Computed values

## Li3MnO4 in Pmn21
r2SCAN+U results
one-dimensional r.m.s. amplitude of vibration of lithium atoms at 0 K: 0.082 angstrom
one-dimensional r.m.s. amplitude of vibration of manganese atoms at 0 K: 0.040 angstrom
one-dimensional r.m.s. amplitude of vibration of oxygen atoms at 0 K: 0.059 angstrom